formula	symmetry	system	theory	remark	result
zinc-blende GaSb	F-43m	Cl migration by the interstitial mechanism, path: the lowest for long-range travel, charge -1	DFT-HSE06	not checked against measurements	migration energy 1.03 eV
TaN	P6̄2m	interstitial vanadium diffusion	DFT-r2SCAN	not checked against measurements	migration energy in the (001) plane 1.34 eV; migration barrier in all three dimensions 1.49 eV
Ni₃Si	Pm3̄m	Ta diffusion by exchange with a vacancy, on the Ni sublattice, in a pair with one Ni vacancy	RPBE on r²SCAN geometries	not checked against measurements; an upper bound; activation energies built on it missed their lab check	migration barrier in all three dimensions 0.85 eV; highest saddle-point energy for solute jumps, relative to the most stable solute–vacancy pair 0.43 eV
diffusion of the pair of substitutional Sb and a vacancy on Si sites along the coincidence interface of tetragonal MoSi2(110) with N-terminated TiN(111)	-	matched at 4:9 surface cells, rotated by 0.1°, TiN strained by 0.9% and 0.6%	DFT-r2SCAN	this method missed its lab check; an idealized interface	diffusion barrier along [1̄11] 2.36 eV; activation energy for in-plane migration normal to [1̄11] 2.36 eV; excess migration barrier over bulk for the easiest direction 1.39 eV; migration barrier in the easiest direction minus the bulk's, plus the segregation energy -0.44 eV
Mo3Si	Pm-3n	Ga migration by the interstitial mechanism	PBEsol on r²SCAN geometries	not checked against measurements	migration barrier in all three dimensions 1.19 eV; highest saddle-point energy along the Ga diffusion path relative to bulk Ga 7.31 eV
alpha-Al₂O₃	-	S–vacancy pair moving on the O sublattice, path: the lowest for long-range travel within one plane, charge 0	DD-r²SCAN	not checked against measurements	migration energy 5.19 eV
rhombohedral LaAlO₃	-	interstitial S diffusion, path: the lowest for long-range travel along one line, charge +2	DFT-r2SCAN	an unconfirmed saddle; not checked against measurements	migration energy 1.80 eV
Ni₂Al₃	P3̄m1	Sb diffusion by exchange with a vacancy, on the Al sublattice, in a pair with one Al vacancy	DFT-r2SCAN	not checked against measurements; an upper bound; activation energies built on it missed their lab check	migration energy in the (001) plane 1.41 eV; upper bound on the 3D migration barrier 1.94 eV; highest saddle-point energy for solute jumps, relative to the most stable solute–vacancy pair 1.20 eV
W	Pm3̄n	Re diffusion by exchange with a vacancy, on the W sublattice, in a pair with one W vacancy	PBEsol on r²SCAN geometries	not checked against measurements	diffusion barrier along [100] 3.04 eV; upper bound on the 3D migration barrier 3.24 eV; highest saddle-point energy for solute jumps, relative to the most stable solute–vacancy pair 3.04 eV; vacancy–solute binding energy, positive for attraction 0.05 eV
ZrB₂	P6/mmm	Bi diffusion by exchange with a vacancy, on the Zr sublattice, in a pair with one Zr vacancy	optB86b-vdW on r²SCAN geometries	not checked against measurements; an upper bound; activation energies built on it missed their lab check	migration energy in the (001) plane 5.35 eV; upper bound on the 3D migration barrier 8.32 eV; highest saddle-point energy for solute jumps, relative to the most stable solute–vacancy pair 1.20 eV
diffusion of the pair of substitutional P and a vacancy on Si sites along the coincidence interface of C54 TiSi2(001) with Si-terminated 3C-SiC(111)	-	coincidence cell of 3:7 surface cells, in-plane misorientation 10.7°, SiC slab strained by 1.6% and 1%, a axis shortest and c axis longest	RPBE	the same calculation in r2SCAN missed its lab check; an idealized interface	diffusion barrier along [110] 1.79 eV; activation energy for in-plane migration normal to [110] 1.79 eV; excess migration barrier over bulk for the easiest direction 1.18 eV; migration barrier in the easiest direction minus the bulk's, plus the segregation energy -0.79 eV
diffusion of the pair of substitutional B and a vacancy on Si sites along the coincidence interface of tetragonal MoSi2(110) with Ta-terminated WC-type TaN(0001)	-	4:9 supercell match, relative rotation 0.1°, with the strain (2.8% and 2.5%) applied to TaN	DFT-r2SCAN	this method missed its lab check; an idealized interface	diffusion barrier along [1̄11] 2.63 eV; activation energy for in-plane migration normal to [1̄11] 2.63 eV; excess migration barrier over bulk for the easiest direction 2.02 eV; migration barrier in the easiest direction minus the bulk's, plus the segregation energy -0.61 eV
diffusion of the interstitial Al along the Σ13 (510)[001] symmetric tilt grain boundary in rock-salt TiN	-	-	RPBE	not checked against measurements	diffusion barrier along [001] 0.52 eV
zircon-type HfSiO₄	-	interstitial Pt diffusion, path: the lowest for long-range travel along one line, charge +2	DFT-HSE06	not checked against measurements	migration energy 1.13 eV; migration volume (positive if pressure raises the barrier) 0.4 Å³; rate of change of the diffusion barrier with equibiaxial tensile strain in the (001) plane -40 meV/%; strain derivative of the migration barrier for uniaxial stress along [100] (tensile strain positive) -19 meV/%
Ta₄N₅	I4/m	interstitial Y diffusion	DFT-r2SCAN	not checked against measurements; a lower path may be missing	diffusion barrier along [001] 4.74 eV; upper bound on the 3D migration barrier 4.90 eV; highest saddle-point energy along the Y diffusion path relative to bulk Y 4.83 eV
CoSi₂	Fm3̄m	interstitial Nb diffusion	RPBE on r²SCAN geometries	not checked against measurements	migration barrier in all three dimensions 2.52 eV; highest saddle-point energy along the Nb diffusion path relative to bulk Nb 2.64 eV
Ti₂AlN	P6₃/mmc	interstitial vanadium diffusion	DFT-r2SCAN	not checked against measurements	migration energy in the (001) plane 0.37 eV; upper bound on the 3D migration barrier 5.77 eV; highest saddle-point energy along the V diffusion path relative to bulk V 3.40 eV
Mo₂C	Pbcn	interstitial Ti diffusion, setting with a shortest and b longest	HSE06 on r²SCAN geometries	not checked against measurements; a hybrid on so coarse a k-mesh is unreliable in a metal	diffusion barrier along [001] 0.98 eV
Cu	Fm3̄m	Os diffusion by exchange with a vacancy, on the Cu sublattice, in a pair with one Cu vacancy	PBEsol on r²SCAN geometries	not checked against measurements	migration barrier in all three dimensions 1.57 eV; highest saddle-point energy for solute jumps, relative to the most stable solute–vacancy pair 1.57 eV; vacancy–solute binding energy, positive for attraction 0.03 eV
NiAl	Pm-3m	Sb migration by the vacancy mechanism, starting from Sb on Ni's site and a vacancy of Ni, whose lowest pair has Sb moved to Al's site	optB86b-vdW on r²SCAN geometries	not checked against measurements; an upper bound; activation energies built on it missed their lab check	migration barrier in all three dimensions 2.31 eV; highest saddle-point energy for solute jumps, relative to the most stable solute–vacancy pair 1.15 eV
diffusion of the interstitial C along the coherent interface of C54 TiSi2(001) with O-terminated α-quartz SiO2(0001)	-	coincidence cell of 1:1 surface cells, in-plane misorientation 0.1°, SiO₂ slab strained by -2.9% and -3.4%, a axis shortest and c axis longest	RPBE	the same calculation in r2SCAN missed its lab check; an idealized interface	diffusion barrier along [110] 1.94 eV; activation energy for in-plane migration normal to [110] 1.94 eV; excess migration barrier over bulk for the easiest direction 1.10 eV; migration barrier in the easiest direction minus the bulk's, plus the segregation energy -0.66 eV
diffusion of the pair of substitutional Al and a vacancy on Si sites along the (112)[1-10] symmetric tilt grain boundary in C11b WSi2	-	-	DFT-PBEsol	not checked against measurements	diffusion barrier along [11̄0] 2.41 eV; diffusion barrier along [111̄] 2.95 eV; excess migration barrier over bulk for the easiest direction 1.74 eV; migration barrier in the easiest direction minus the bulk's, plus the segregation energy -0.03 eV
TiSi₂	Cmcm	interstitial In diffusion, setting with a shortest and b longest	optB86b-vdW on r²SCAN geometries	not checked against measurements; a lower, disordered structure isn't counted	migration energy in the (010) plane 1.98 eV; migration barrier in all three dimensions 2.34 eV; highest saddle-point energy along the In diffusion path relative to bulk In 7.71 eV
PtAl₂	Fm3̄m	Hf diffusion by exchange with a vacancy, on the Al sublattice, in a pair with one Al vacancy	PBEsol on r²SCAN geometries	not checked against measurements; activation energies built on it missed their lab check	migration barrier in all three dimensions 1.00 eV; highest saddle-point energy for solute jumps, relative to the most stable solute–vacancy pair 0.79 eV
ZrN	Fm3̄m	Bi diffusion by exchange with a vacancy, on the Zr sublattice, in a pair with one Zr vacancy	optB86b-vdW on r²SCAN geometries	not checked against measurements; activation energies built on it missed their lab check	migration barrier in all three dimensions 4.29 eV; highest saddle-point energy for solute jumps, relative to the most stable solute–vacancy pair 2.10 eV
ZrSi₂	Cmcm	interstitial Pt diffusion, lattice parameters ordered b > a > c	optB86b-vdW on r²SCAN geometries	not checked against measurements	migration energy in the (010) plane 2.51 eV; upper bound on the 3D migration barrier 5.02 eV; highest saddle-point energy along the Pt diffusion path relative to bulk Pt 2.15 eV
TiSi	Pnma	interstitial Cu diffusion, axes b < c < a	RPBE on r²SCAN geometries	not checked against measurements	diffusion barrier along [010] 2.01 eV; migration barrier in all three dimensions 2.35 eV; highest saddle-point energy along the Cu diffusion path relative to bulk Cu 4.58 eV
diffusion of the Ru self-interstitial along the coincidence interface of RuAl(110) with N-terminated TiN(111)	-	13:21 supercell match, relative rotation 11.3°, with the strain (1.7% and -1.2%) applied to TiN	RPBE	the same calculation in r2SCAN missed its lab check; an idealized interface; metastable, as the host can rebuild around the defect	diffusion barrier along [001] 1.37 eV; diffusion barrier along [11̄0] 1.37 eV; excess migration barrier over bulk for the easiest direction 1.30 eV; migration barrier in the easiest direction minus the bulk's, plus the segregation energy -0.14 eV
bromellite (BeO)	-	interstitial Zn diffusion, path: the lowest for long-range travel within one plane, charge 0	DFT-r2SCAN	not checked against measurements	migration energy 1.34 eV
Nb₄N₃	I4/mmm	Fe diffusion by exchange with a vacancy, on the Nb sublattice, in a pair with one Nb vacancy	RPBE on r²SCAN geometries	not checked against measurements; activation energies built on it missed their lab check	migration energy in the (001) plane 3.07 eV; upper bound on the 3D migration barrier 3.10 eV; highest saddle-point energy for solute jumps, relative to the most stable solute–vacancy pair 1.08 eV
migration of the complex of substitutional Cr and a vacancy on Al sites along the Σ3 (111) symmetric tilt grain boundary about [11̄0] in CsCl-structured IrAl	-	-	DFT-r2SCAN	not checked against measurements	diffusion barrier along [11̄0] 1.36 eV; diffusion barrier along [112̄] 1.36 eV; excess migration barrier over bulk for the easiest direction -2.20 eV; migration barrier in the easiest direction minus the bulk's, plus the segregation energy -0.69 eV
Ti₃SiC₂	P6₃/mmc	interstitial Ag diffusion	optB86b-vdW on r²SCAN geometries	not checked against measurements	migration energy in the (001) plane 0.07 eV; highest saddle-point energy along the Ag diffusion path relative to bulk Ag 2.37 eV